DFT results

ZrTiGe2O8 [Cm], neutral H interstitial, 36-atom cell, from the pure elements; hybrid DFT (HSE06); formation energy: 0.43 eV
Rh3PtGa2 [P2/m], neutral Pt vacancy (VPt), 24-atom supercell, elemental reference states; DFT-PBEsol; formation energy: 1.92 eV
CaMgCu [P4/nmm], neutral Ca vacancy (VCa), 48-atom supercell, elemental reference states; optB88-vdW (remark: doubtful: it includes the strain energy of another functional's geometry); formation energy: 1.88 eV
Zr3Pd4Sb4 [P1], neutral Zr interstitial (Zr_{i}), 33-atom supercell, elemental reference states; DFT-PBEsol; formation energy: -1.53 eV